Sc5Pt2In4 [Pbam], (011) surface
functional: r2SCAN
work function Φ: 3.59 eV

(11-24) Al3 Na1 surface [P6_3/mmc, hexagonal]
functional: r2SCAN
work function Φ: 3.70 eV

NbIr [P4/mmm], (112) surface
functional: PBEsol
work function Φ: 4.02 eV

(1 0 0) Mo2 N4 Sc1 surface [Pnnm, orthorhombic]
functional: r2SCAN
work function Φ: 1.52 eV

(2 0 -1) Ag2 S1 Te2 surface [C2/m, monoclinic]
functional: r2SCAN+rVV10
work function Φ: 5.12 eV

(10-10) C1 In1 Ta2 surface [P6_3/mmc, hexagonal]
functional: r2SCAN
work function Φ: 3.92 eV

(2 1 3) La1 Ni1 Ru1 surface [Imma, orthorhombic], spin polarization neglected
functional: PBEsol
work function Φ: 3.12 eV

(3 3 1) Heusler Ni2TiGa surface, spin polarization neglected
functional: r2SCAN
work function Φ: 3.97 eV